Compound, System, Method, Remark, "H_rel (298 K, separated reactants as zero) [kJ mol⁻¹]"
product complex for the gas-phase ligand-exchange reaction YCl₃ + AlI₃ → YCl₂I + AlClI₂, spin singlet, r2SCAN-D4//ωB97X-D3(BJ), not checked against measurements, -158.1
post-reactive complex in the gas-phase reaction of TiHCl₃ with H₂ to give TiH₂Cl₂ and HCl, spin singlet, r2SCAN-D4//ωB97X-D3(BJ), not checked against measurements, 175.8
gas-phase Ir(CH₃)F₅···Al(CH₃)₃ adduct formed prior to ligand exchange to Ir(CH₃)₂F₄ and Al(CH₃)₂F, quartet electronic state, ωB97M-V//ωB97X-D3(BJ), not checked against measurements; strong spin-orbit coupling is left out, -282.5
the reactant complex of the gas-phase protolysis Pt(CH3)CpCl2 + HCl → PtCpCl3 + CH4, singlet, PBE0-D3(BJ)//ωB97X-D3(BJ), not checked against measurements, -36.3
reactant-complex minimum on the gas-phase potential energy surface for the oxidative addition CoCl₂ + H₂O → CoH(OH)Cl₂, quartet electronic state, r2SCAN-D4//ωB97X-D3(BJ), not checked against measurements, -73.9
intermediate in the gas-phase formation of WBr₄Cl and TiBrCl₃ from WBr₅ and TiCl₄ via ligand exchange, "doublet, both the original and the newly formed bonds present", PBE0-D3(BJ)//ωB97X-D3(BJ), not checked against measurements; strong spin-orbit coupling is left out, -29.9
intermediate of the gas-phase ligand exchange ScCp2Cl + Zn(C2H5)2 → Sc(C2H5)Cp2 + Zn(C2H5)Cl, "S = 0, old bonds retained and new bonds formed, not on the reaction path", PW6B95-D3(BJ)//ωB97X-D3(BJ), not checked against measurements, -81.5
product complex for the gas-phase ligand-exchange reaction MoF₅ + AlI₃ → MoF₄I + AlFI₂, spin multiplicity 2, PBE0-D3(BJ)//ωB97X-D3(BJ), not checked against measurements, -178.8
reactant complex of the gas-phase protolysis Rh(C2H4)2Cp + CH3C(O)OH → Rh(CH3C(O)O)(C2H4)2 + CpH, spin singlet, ωB97M-V//ωB97X-D3(BJ), not checked against measurements, -35.5
reactant-complex minimum on the gas-phase potential energy surface for the oxidative addition RhCl(CO) + PH₃ → RhH(PH₂)Cl(CO), on the triplet surface, ωB97M-V//ωB97X-D3(BJ), not checked against measurements, -83.5
intermediate of the gas-phase ligand exchange Ir(hfac)(CO)2 + BH3 → IrH(CO)2 + BH2OC(CF3)(CHC(CF3)(O)), "singlet, with both the old and the new bonds; hfac: hexafluoroacetylacetonate", ωB97M-V//ωB97X-D3(BJ), not checked against measurements, -52.8
reactant complex of the gas-phase reaction Hf(CH3)2Cp2 + Si(OH)3(Si(OH)3) → Hf(Si(OH)3)(CH3)Cp2 + Si(OH)3(CH3), "singlet; second reactant: a molecular model of an oxygen vacancy, which is an Si-Si bond; surface modeled: silica", ωB97M-V//ωB97X-D3(BJ), not checked against measurements, -29.9
reactant complex of the gas-phase oxidative addition RhCp(CO) + HBr → RhHCpBr(CO), spin singlet, ωB97M-V//ωB97X-D3(BJ), not checked against measurements, -74.6
prereaction complex for gas-phase formation of AlHCl₂ and CH₄ from AlH(CH₃)Cl and HCl by protonolysis, spin singlet, ωB97M-V//ωB97X-D3(BJ), not checked against measurements, -28.1
reactant complex of the gas-phase oxidative addition Rh(C2H4)Cp + HBr → RhH(C2H4)CpBr, spin singlet, ωB97M-V//ωB97X-D3(BJ), not checked against measurements, -56.3
reactant complex of the gas-phase ligand exchange Hf(N(CH3)2)3Cp + AlCl3 → Hf(N(CH3)2)3Cl + AlCpCl2, spin singlet, r2SCAN-D4//ωB97X-D3(BJ), not checked against measurements, -183.0
pre-reactive complex in the gas-phase insertion reaction of IrH(CO)₄ with SiF₂ to give Ir(SiHF₂)(CO)₄, spin singlet, ωB97M-V//ωB97X-D3(BJ), not checked against measurements, -12.0
prereaction complex for gas-phase formation of AlI₃ and HF from AlFI₂ and HI by protonolysis, spin singlet, PBE0-D3(BJ)//ωB97X-D3(BJ), not checked against measurements, -36.3
product complex for the gas-phase ligand-exchange reaction Rh(C₂H₅)Cl₂ + Zn(C₂H₅)₂ → Rh(C₂H₅)₂Cl + Zn(C₂H₅)Cl, spin singlet, PBE0-D3(BJ)//ωB97X-D3(BJ), not checked against measurements; a ground state's spin is unsure, -243.7
prereaction complex for gas-phase formation of Ti(OH)₄ and HI from Ti(OH)₃I and H₂O by protonolysis, spin singlet, PW6B95-D3(BJ)//ωB97X-D3(BJ), not checked against measurements, -36.7
reactant complex of the gas-phase abstraction Ir(MeCp)(chd) + F → Ir(cyclo[C(CH2)CHCHCHCH])(chd) + HF, "doublet; chd: 1,3-cyclohexadiene", ωB97M-V//ωB97X-D3(BJ), not checked against measurements, -187.4
prereaction complex for gas-phase formation of MoF₄ and HCl from MoClF₃ and HF by protonolysis, on the triplet surface, PBE0-D3(BJ)//ωB97X-D3(BJ), not checked against measurements, -30.5
gas-phase MoHCl₄···BH₃ adduct formed prior to ligand exchange to MoH₂Cl₃ and BH₂Cl, spin multiplicity 2, PW6B95-D3(BJ)//ωB97X-D3(BJ) (ωB97X-V for some structures), not checked against measurements, -84.4
the reactant complex of the gas-phase reaction Ru(dmpd)2 + Si(OH)(NH2)3 → Ru(OSi(NH2)3)(dmpd) + Hdmpd, "singlet; second reactant: a molecular model of a silanol on nitride; surface modeled: silicon nitride; Hdmpd: 2,4-dimethyl-1,3-pentadiene, dmpd: 2,4-dimethylpentadienyl", PW6B95-D3(BJ)//ωB97X-D3(BJ), not checked against measurements, -23.9